Relaxed structures from a DFT study of N on O's site next to Ti on Mg's site in MgO (Fm-3m)

They can include metastable forms, forms that only their symmetry keeps from distorting, and reference structures, such as a clean host or a free molecule. Many lattices were held, and may come from another functional. Learned potentials proposed many of the starting structures, and made any amorphous part.

A supercell with the defect (79 Mg, 1 N, 79 O and 1 Ti atoms, charge +2, net moment 1 μB), relaxed in HSE06:
160
Lattice="4.2038 8.4076 -8.4076 8.4076 8.4076 4.2038 8.4076 -8.4076 4.2038" pbc="T T T"
O 8.411 4.199 -6.303
Mg 4.2 6.264 -6.265
O 6.295 6.29 -6.292
Mg 8.425 6.295 -6.296
Mg 6.353 8.367 -6.23
O 8.414 2.09 -4.203
Mg 10.465 2.137 -4.204
Mg 4.204 4.199 -4.198
O 6.304 4.199 -4.199
Mg 8.404 4.208 -4.201
O 10.525 4.194 -4.203
O 4.203 6.32 -4.211
Mg 6.311 6.289 -4.186
O 8.409 6.303 -4.204
Mg 10.51 6.313 -4.203
O 6.289 8.403 -4.206
Mg 8.421 8.405 -4.196
O 10.509 8.408 -4.206
O 8.401 10.507 -4.214
Mg 10.507 10.501 -4.208
O 10.522 12.62 -4.207
Mg 12.608 12.555 -4.203
O 12.606 14.833 -4.202
O 12.603 -0.002 -2.221
Mg 6.307 0.001 -2.102
O 8.414 0 -2.114
Mg 10.465 0 -2.067
O 2.091 2.118 -2.116
Mg 4.22 2.113 -2.112
O 6.309 2.102 -2.102
Mg 8.401 2.107 -2.097
O 10.522 2.092 -2.112
Mg 12.612 2.134 -2.07
O 14.701 2.059 -2.147
O 4.203 4.208 -2.101
Mg 6.309 4.204 -2.099
O 8.414 4.204 -2.101
Mg 10.507 4.211 -2.098
O 12.614 4.191 -2.117
Mg 14.716 4.215 -2.103
O 6.309 6.307 -2.098
Mg 8.411 6.303 -2.107
O 10.51 6.305 -2.101
Mg 12.611 6.314 -2.101
O 14.711 6.305 -2.1
Mg 16.806 6.303 -2.106
Mg 6.306 8.406 -2.1
O 8.405 8.408 -2.111
Mg 10.514 8.41 -2.112
O 12.608 8.408 -2.1
Mg 14.707 8.407 -2.105
O 16.821 8.407 -2.089
Mg 8.406 10.513 -2.111
O 10.506 10.512 -2.107
Mg 12.611 10.502 -2.102
O 14.713 10.508 -2.1
Mg 10.503 12.606 -2.104
O 12.609 12.619 -2.117
Mg 14.718 12.592 -2.086
Mg 8.405 8.41 -0.054
Mg 6.313 -2.105 0.001
O 8.412 -2.101 -0.003
Mg 10.504 -2.103 0.004
N 1.994 0 0
Mg 4.247 0 0
O 6.311 0 -0.002
Mg 8.403 0 0.006
O 10.525 0.001 -0.011
O 4.204 2.103 -0.007
Mg 6.314 2.105 -0.001
O 8.415 2.103 -0.001
Mg 10.506 2.105 0.007
O 12.615 2.086 -0.013
Mg 14.716 2.101 0.009
Mg 2.15 2.183 -0.04
Mg 4.218 4.217 -0.002
O 6.314 4.209 0.005
Mg 8.41 4.2 -0.003
O 10.512 4.211 0.008
Mg 12.612 4.21 0.007
O 14.708 4.195 -0.011
Mg 16.806 4.195 -0.004
Mg 6.305 6.303 -0.003
O 8.415 6.323 0.014
Mg 10.515 6.308 -0.01
O 12.603 6.307 0.004
Mg 14.706 6.304 0
O 16.818 6.314 -0.001
Mg 18.871 6.27 -0.001
O 10.493 8.413 0
Mg 12.622 8.41 -0.012
O 14.708 8.407 0.001
Mg 16.771 8.407 0
O 19.002 8.408 0
Ti 21.014 8.408 0
Mg 10.513 10.526 -0.02
O 12.608 10.512 -0.003
Mg 14.71 10.51 0.001
Mg 12.607 -0.002 0.053
Mg 10.557 8.448 2.025
Mg 6.304 -4.198 2.098
O 8.408 -4.21 2.115
Mg 10.514 -4.184 2.086
O 6.31 -2.105 2.103
Mg 8.408 -2.093 2.099
O 10.511 -2.099 2.1
Mg 12.612 -2.103 2.11
O 4.204 -0.007 2.099
Mg 6.314 -0.002 2.105
O 8.412 0 2.098
Mg 10.506 0 2.109
O 12.614 0 2.111
Mg 4.211 2.098 2.097
O 6.308 2.103 2.099
Mg 8.409 2.093 2.1
O 10.513 2.102 2.102
Mg 12.612 2.103 2.109
O 14.712 2.099 2.1
O 4.199 4.201 2.099
Mg 6.303 4.197 2.098
O 8.414 4.217 2.119
Mg 10.515 4.192 2.104
O 12.606 4.206 2.105
Mg 14.712 4.203 2.101
O 16.815 4.204 2.095
O 6.317 6.317 2.115
Mg 8.409 6.274 2.071
O 10.499 6.349 2.147
Mg 12.618 6.308 2.105
O 14.712 6.305 2.101
Mg 16.806 6.301 2.104
O 18.927 6.317 2.088
O 12.61 8.415 2.103
O 8.4 8.41 2.22
O 8.403 -6.426 4.202
O 10.495 -4.202 4.2
Mg 8.404 -4.148 4.202
O 8.408 -2.094 4.204
Mg 10.51 -2.091 4.203
O 12.614 -2.1 4.209
Mg 8.408 0 4.203
O 10.512 0 4.207
Mg 12.605 0 4.201
O 14.73 0 4.215
O 8.408 2.095 4.202
Mg 10.512 2.091 4.206
O 12.615 2.1 4.209
Mg 14.71 2.105 4.197
O 16.814 2.089 4.209
O 10.496 4.202 4.209
Mg 12.626 4.191 4.206
O 14.719 4.2 4.205
Mg 16.814 4.212 4.194
O 18.916 4.211 4.196
Mg 10.558 6.224 4.244
O 12.611 6.305 4.21
Mg 14.669 0.001 6.271
Mg 12.605 2.104 6.303
O 14.725 2.091 6.317
Mg 16.812 2.144 6.263
